First-principles data

monoclinic TiMo₃S₂Se₆ (Cm, no. 8), Bi substituting for S (next to 1 Mo and 2 Ti), 1 in 4 by r2SCAN+D3(BJ) => DOS within ~0.4 eV of E_F 0.290 states/eV per atom
Ta4AlSi (P4/mcc), neutral B interstitial, 24-atom cell by HSE03 => DOS within ~0.4 eV of E_F 0.456 states/eV per atom
tetragonal CrAg₃S₄ (I-42m, no. 121), Sb substituting for S, 1 in 16 by PBEsol => DOS within ~0.4 eV of E_F 0.386 states/eV per atom, DOS spin polarization near E_F 49.24 %, total magnetic moment per cell 4.24 Bohr magnetons, largest local magnetic moment (spin contribution) 1.352 Bohr magnetons
Ru2NiCuAl4 (Cm), Fe substituting for Ni, 1 in 4 by r2SCAN+rVV10 => DOS within ~0.4 eV of E_F 0.362 states/eV per atom
trigonal ScCo₂ZnGe₂ (P-3m1, no. 164) by HSE06 => DOS within ~0.4 eV of E_F 0.420 states/eV per atom
tetragonal Pd₅AuIn₄ (P4/mmm, no. 123), neutral Pd vacancy (next to 4 Au, 4 In and 6 Pd), 40-atom cell by N12 => DOS within ~0.4 eV of E_F 0.344 states/eV per atom
monoclinic HfTiMo₂N₂ (Pm, no. 6), neutral Mo on the Hf site, 24-atom cell by optB88-vdW => DOS within ~0.4 eV of E_F 0.540 states/eV per atom
CsCl-type IrAl, Pt substituting for Al, 1 in 16 by HSE06 => DOS within ~0.4 eV of E_F 0.166 states/eV per atom
trigonal Zr₃IrGa₅ (P31m, no. 157) by r2SCAN+SOC => DOS within ~0.4 eV of E_F 0.407 states/eV per atom
tetragonal YSc₂GaN (P4/mmm, no. 123) by HISS => DOS within ~0.4 eV of E_F 0.389 states/eV per atom
monoclinic Pd₆NiAg₂Sn₃ (C2/m, no. 12) by PBEsol (remark: doubtful: the average over energy may be far from the value at the Fermi level itself, and can even change the other way) => DOS within ~0.4 eV of E_F 0.431 states/eV per atom
monoclinic ScFe₅Ga₇ (Cm, no. 8) by v2-sregTM => DOS within ~0.4 eV of E_F 0.525 states/eV per atom, DOS spin polarization near E_F -14.29 %, largest local magnetic moment (spin contribution) 2.400 Bohr magnetons